Compound; Symmetry; Case; Method; Remark; Isotropic ¹¹⁵In hyperfine coupling a [MHz]; Axial ¹¹⁵In hyperfine coupling b (A∥ = a + 2b) [MHz]
InGaZnO₄ (IGZO); P2/m; substitutional Os impurity at the Ga site, Ga and Zn ordered in rows, charge +2, spin 1/2, about Cs symmetry, nucleus: In with 6 O at 2.15 to 2.28 Å, 3.72 Å from the atom with the most spin; DD-PBE0 on HSE06 geometries; the isotropic part lacks core polarization; -5.71; -0.11
bixbyite indium oxide; -; native O interstitial, charge +1, spin 1/2, about C1 symmetry, nucleus: In with 6 O at 2.13 to 2.25 Å, 4.85 Å from the atom with the most spin; r²SCAN on HSE06 geometries; the isotropic part lacks core polarization; -8.57; 0.76